Computed values

[DFT (r2SCAN)] Pt in Im-3m: theoretical density = 20.93 g/cm3, average nearest-neighbor distance ⟨dNN⟩ = 2.719 Å, lattice parameter along the a axis = 3.140 Å, ⟨dNN⟩ (Pt site, 8-fold coordination) = 2.719 Å [observed: Pt (cubic, Fm-3m): density = 21.5 g/cm³ (298 K)]
[DFT (r2SCAN)] KCdFBrCl in No. 8: theoretical density = 3.643 g/cm3, average nearest-neighbor distance ⟨dNN⟩ = 2.459 Å, lattice parameter along the a axis = 14.75 Å, b lattice parameter = 8.108 Å, lattice constant c = 9.849 Å, β (conventional cell) = 117.8 °
[DFT (r2SCAN)] NbRu2Zn in No. 225 (remark: doubtful): theoretical density = 10.29 g/cm3
[DFT (PBEsol)] Ti2O3 in No. 206: theoretical density = 4.567 g/cm3, average nearest-neighbor distance ⟨dNN⟩ = 1.997 Å, lattice parameter along the a axis = 9.421 Å, ⟨dNN⟩ (Ti site, 6-fold coordination) = 2.035 Å [observed: Ti2O3 (R-3c): density = 4.53 g/cm³ (298 K)]
[DFT (PBEsol)] HfZrAg8 in No. 12: theoretical density = 10.78 g/cm3, average nearest-neighbor distance ⟨dNN⟩ = 2.856 Å, lattice parameter along the a axis = 5.070 Å, b lattice parameter = 14.47 Å, lattice constant c = 5.071 Å, β (conventional cell) = 110.2 °
[DFT (PBEsol)] UPt2P2 in P4/nmm: theoretical density = 13.68 g/cm3, average nearest-neighbor distance ⟨dNN⟩ = 2.512 Å, lattice parameter along the a axis = 4.268 Å, lattice constant c = 9.199 Å, mean radius of the first coordination shell around the platinum site = 2.409 Å
[DFT (r2SCAN)] IrPtCu3Al5 in No. 99: theoretical density = 8.867 g/cm3, average nearest-neighbor distance ⟨dNN⟩ = 2.575 Å, lattice parameter along the a axis = 3.026 Å, lattice constant c = 14.58 Å, ⟨dNN⟩ (Cu site, 14-fold coordination) = 2.744 Å
[DFT (r2SCAN)] hcp Y in P63/mmc: theoretical density = 4.418 g/cm3, average nearest-neighbor distance ⟨dNN⟩ = 3.552 Å, lattice parameter along the a axis = 3.683 Å, lattice constant c = 5.690 Å, ⟨dNN⟩ (Y site, 4-fold coordination) = 3.552 Å [observed: density = 4.469 g/cm³ (α, hcp), a = 3.64, c = 5.74 Å (hcp, 298 K)]
[hybrid DFT (HSE06)] Mg10N4SeS3 in No. 1: theoretical density = 2.901 g/cm3, average nearest-neighbor distance ⟨dNN⟩ = 2.214 Å, lattice parameter along the a axis = 6.346 Å, b lattice parameter = 6.439 Å, lattice constant c = 7.830 Å, mean radius of the first coordination shell around the magnesium site = 2.392 Å
[DFT (r2SCAN)] In4N2PAs in No. 8: theoretical density = 5.876 g/cm3, average nearest-neighbor distance ⟨dNN⟩ = 2.286 Å, lattice parameter along the a axis = 14.57 Å, b lattice parameter = 3.861 Å, lattice constant c = 6.713 Å, β (conventional cell) = 117.4 °
[r2SCAN+rVV10] TiSe2 in No. 194: theoretical density = 5.107 g/cm3, average nearest-neighbor distance ⟨dNN⟩ = 2.572 Å, lattice parameter along the a axis = 3.494 Å, lattice constant c = 12.66 Å, minimum distance from Ti to any other atom = 2.572 Å [observed: TiSe2 (hexagonal, P-3m1): density = 5.26 g/cm³]
[DFT (r2SCAN)] Ru5Ni2Ge4 in P3m1: theoretical density = 9.924 g/cm3, average nearest-neighbor distance ⟨dNN⟩ = 2.478 Å, lattice parameter along the a axis = 4.096 Å, lattice constant c = 10.52 Å, mean radius of the first coordination shell around the ruthenium site = 2.692 Å
[DFT (r2SCAN)] PrAg7O12 in No. 204, uniaxial [110] strain of +1.5%: theoretical density = 7.435 g/cm3, average nearest-neighbor distance ⟨dNN⟩ = 2.084 Å, shortest Pr nearest-neighbour distance = 2.693 Å, longest Pr–X distance (X = first-shell neighbor) = 2.729 Å, mean ε_trans = -0.543 %
[DFT (r2SCAN)] TaCo6Ge5 in No. 65: theoretical density = 9.889 g/cm3, average nearest-neighbor distance ⟨dNN⟩ = 2.496 Å, lattice parameter along the a axis = 4.088 Å, b lattice parameter = 12.65 Å, lattice constant c = 5.828 Å, mean radius of the first coordination shell around the germanium site = 2.630 Å
[DFT (r2SCAN)] NaMg2Zn2Bi3 in No. 166: theoretical density = 6.141 g/cm3, average nearest-neighbor distance ⟨dNN⟩ = 2.869 Å, lattice parameter along the a axis = 4.595 Å, lattice constant c = 36.79 Å, ⟨dNN⟩ (Na site, 6-fold coordination) = 3.345 Å
[DFT (r2SCAN)] Zn2PbS3 in No. 164: theoretical density = 6.238 g/cm3, average nearest-neighbor distance ⟨dNN⟩ = 2.618 Å, lattice parameter along the a axis = 3.750 Å, lattice constant c = 9.489 Å, ⟨dNN⟩ (Zn site, 6-fold coordination) = 2.571 Å